MgCd3SSeTe2 (Pmm2) by LAK => electron effective mass m* 0.17 m₀
(10-11) hexagonal NbB2 surface, 8.3-Å-thick slab by DFT (r2SCAN) => average DOS within approximately ±0.2 eV of the Fermi level 0.232 states/eV per atom
(100) ZrPtGe2 surface (Pmn2_1), 4.1-Å-thick slab by DFT (PBEsol) => average nearest-neighbor distance 2.623 Å, extent of the slab's atomic coordinates along the surface normal 2.898 Å, smallest interatomic separation 2.589 Å
(0001) 4H-Ge surface, slab thickness 6.7 Å, H-passivated by LAK => electron affinity χ 3.72 eV
MoVS2Te2 (P3m1), neutral vacancy on the Te sublattice (next to 3 Mo), 24-atom cell, μ_i = μ_i(pure element) by DFT (r2SCAN) (remark: doubtful: it includes the strain energy of another functional's geometry) => formation enthalpy 1.79 eV
(101) KInTe2 surface (I4/mcm), 8.5-Å-thick slab by rSCAN (remark: doubtful: it includes the strain energy of another functional's geometry) => surface energy 0.34 J/m^2
HfWC, (11-20)-oriented slab, ca. 8 Å thick, outermost hafnium exchanged for zirconium by DFT (PBE) => vacuum work function 3.32 eV
AuCuSn2, (10-10) film, about 8 Å thick, with Sb for the outermost Sn by PBE+D3 => vacuum work function 4.89 eV